HSE06 run on Mo₈Al₃B (space group P422, tetragonal) (remark: without LO-TO splitting) finished: top zone-centre optical mode = 562 cm-1
PBEsol run on Ac₂O₃ (space group P3̄m1, trigonal) finished: one-third of the trace of the high-frequency dielectric tensor = 4.619, polarization-averaged long-wavelength refractive index = 2.149, refractive index difference ne − no = 0.027
HSE06+D3(BJ) run on AlGa₃Se₈ (space group P1, triclinic) finished: E_form = -0.55 eV/atom
r2SCAN run on Na₂LiPSe₄ (space group I4̄, tetragonal) finished: hole effective mass mh* harmonically averaged over directions = 0.954 m0
r2SCAN run on Sr₂LaNbO₆ (space group Fm3̄m, cubic) finished: lowest Γ-point phonon frequency excluding acoustic modes (imaginary reported as negative) = -209.2 cm-1, one-third of the trace of the high-frequency dielectric tensor = 4.233, polarization-averaged long-wavelength refractive index = 2.057, refractive index difference ne − no = 0.000
AM05 run on Rb₅AuI₄ (space group I4/mmm, tetragonal), +0.5% biaxial strain in the (001) plane finished: strain energy per atom = 0.143 meV per atom, mean biaxial stress (tension positive) = 0.108 GPa
r2SCAN run on HfSc3Ir2 (space group Fmm2), on the lattice of HfSc3Co2 finished: lowest Γ-point phonon frequency excluding acoustic modes (imaginary reported as negative) = 91.83 cm-1
LDA run on Sn4Cd2SeTe5 (space group P3m1) finished: mean density of states in a window of roughly ±0.4 eV centred on EF = 0.204 states/eV per atom
r2SCAN run on ScAlN₂ (space group P3m1, trigonal), +1% biaxial strain in the (11-20) plane finished: strain energy per atom = 2.006 meV per atom, mean biaxial stress (tension positive) = 2.697 GPa
r2SCAN run on CaZr₂Ir₂ (space group I4/mmm, tetragonal), +3% biaxial strain in the (001) plane, other dimensions held (remark: without LO-TO splitting) finished: top zone-centre optical mode = 219 cm-1
PET-OMAD-S+D3(BJ) (machine-learned potential) run on In₇As₆Sb (space group R3m, rhombohedral) finished: V/N = 28.2 Å³/atom
rVV10 run on ZrOHI (space group R-3m), at 4 GPa finished: V/N = 15.4 Å³/atom
LDA run on HfMoSe₂Te₂ (space group P6̄m2, hexagonal) finished: mean density of states in a window of roughly ±0.2 eV centred on EF = 0.419 states/eV per atom
WC run on NbAuLi (space group Cmme, orthorhombic), at 9 GPa finished: mean density of states in a window of roughly ±0.2 eV centred on EF = 0.518 states/eV per atom
HSE06 run on PdNiGe (space group P4/nmm, tetragonal), +1.5% biaxial strain in the (110) plane, other dimensions held (remark: without LO-TO splitting) finished: top zone-centre optical mode = 288 cm-1
MS2 run on Lu₂ZrRh (space group P4/mmm, tetragonal) (remark: doubtful: it includes the strain energy of another functional's geometry) finished: E_form = -0.39 eV/atom